Computed values

wurtzite gallium mononitride [P6_3mc], (Mn_Ga + F_i) complex, charge +1, spin 1, about Cs symmetry, nucleus: Ga with 4 N at 1.93 to 2.02 Å, 3.23 Å from the atom with the most spin
functional: PBEsol on HSE06 geometries
remark: may be spin-contaminated; the isotropic part lacks core polarization
⁶⁹Ga isotropic hyperfine coupling: 29.2 MHz
Ga-69 dipolar hyperfine constant A_dip (A∥ = A_iso + 2A_dip): 2.85 MHz